Computed values

| Compound | Symmetry | System | Theory | Work function φ [eV] |
|---|---|---|---|---|
| modderite (cobalt arsenide) | - | (001) facet, 11.7 Å thick film | PBE | 4.8 |
| TiW$_{2}$Ta$_{2}$C$_{5}$ (110) | I4/mmm | 6.6 Å thick film | r2SCAN | 3.8 |
| rhodium | - | slab cut parallel to the (111) plane, t ≈ 11 Å, outermost Rh atoms replaced with Cu | RPBE | 4.6 |
| NbInSi$_{2}$ (11$\bar{2}$0) | R3m | 3.4 Å thick film | PBEsol | 4.5 |
| palladium | - | slab cut parallel to the (10$\bar{1}$0) plane, film thickness ~14 Å | PW91 | 5.3 |
| PdCoFe$_{2}$ (110) | P4/mmm | 3.8 Å thick film | PBEsol | 4.8 |
| LaRhGe3 | I4mm | (100) surface, 6.7 Å film | optB88-vdW | 3.9 |
| MoC | - | (10-10) film, about 8 Å thick, with P for the outermost C | PBE | 4.9 |
| L21 SnMgNi$_{2}$ (110) | - | 8.6 Å thick film | PBEsol | 4.2 |
| FeNi (11$\bar{2}$0) | P$\bar{6}$m2 | 7.4 Å thick film | PBEsol | 4.3 |
| ordered Sc$_{0.8}$In$_{0.2}$N (100) | C2/m | 13.8 Å thick film | r2SCAN | 3.3 |
| Cu3Al | Pmmn | (100) surface, 8.3 Å film | r2SCAN | 4.9 |